First-principles data

According to r2SCAN, rhombohedral AlGa$_{15}$Ir$_{14}$Co (R3m) (remark: the magnetic order is undecided) has a total magnetic moment per atom of 0.00 μ_B/atom. According to HSE06+D3, rhombohedral Al$_2$GaCsAs$_2$Te$_2$ (R3m) has a total magnetic moment per atom of 0.00 μ_B/atom. According to r2SCAN, tetragonal CuNiH (P4/mmm) has a total magnetic moment per atom of 0.00 μ_B/atom. According to r2SCAN, orthorhombic AlLaP$_2$ (Pnma) has a total magnetic moment per atom of 0.00 μ_B/atom. At the r2SCAN level, trigonal ScLi$_2$O$_2$F (P$\bar{3}$m1) shows a total magnetic moment per atom of 0.00 μ_B/atom. According to r2SCAN, monoclinic Sn$_5$Ni$_4$Ba$_9$O$_{27}$ (Cm) has a total magnetic moment per atom of 0.00 μ_B/atom. At the r2SCAN level, tetragonal Pb$_2$Nb$_2$Ta$_7$ (I4/mmm) shows a total magnetic moment per atom of 0.00 μ_B/atom. According to r2SCAN, CsRu4Si2As2 (P4/mmm) has a total magnetic moment per atom of 0.00 μ_B/atom.